Calculated properties

According to r2SCAN, Si: silicon with 1 B, 1 O and 1 H added, and 2 Si removed, structure 7efd51 has a relative energy (starting structure = 0) of -0.72 eV.